- indium gallium zinc oxide (InGaZnO4) in P2/m, #10, substitutional Sb on the Ga site (SbGa), row-ordered Ga/Zn, charge state +1, S = 1/2, approximate Cs symmetry: DD-PBE0 on HSE06 geometries (remark: this charge is never the stable one) net spin on all the Ga atoms 0.04 electrons, net spin on all the In atoms 0.01 electrons, net spin on all the O atoms 0.62 electrons, net spin on all the Sb atoms 0.29 electrons, net spin on all the Zn atoms 0.04 electrons
- wurtzite GaN in P63mc, Na on Ga's site, charge +1, spin 3/2, about C3v symmetry: PBEsol on HSE06 geometries net spin on all the Ga atoms 0.00 electrons, net spin on all the N atoms 2.94 electrons, net spin on all the Na atoms 0.05 electrons
- β-gallia in C2/m, #12, substitutional Zn on the Ga site (ZnGa), charge +1, spin 1, on the Ga site with 4 O at a mean 1.84 Å, about Cs symmetry: PBEsol on HSE06 geometries net spin on all the Ga atoms -0.03 electrons, net spin on all the O atoms 2.00 electrons, net spin on all the Zn atoms 0.03 electrons